DFT results

MACE-MPA-0 (machine-learned potential) gives Ge2Sb2SeTe4 (space group Cm) (remark: without LO-TO splitting) a highest optical phonon frequency at Γ of 157 cm⁻¹. r²SCAN gives a sheet of H2CdO2 (+1% biaxial strain in its plane) an ionization potential (IP) of 4.73 eV. GGA-PBE gives tetragonal Cs2ClBr (space group #123) a theoretical energy band gap of 4.87 eV. GFN1-xTB (tight binding) predicts that orthorhombic SnSi3 (space group #42) (-0.75% equibiaxial strain in (010)) has a lowest zone-centre optic mode frequency (negative when imaginary) of 71.22 cm⁻¹.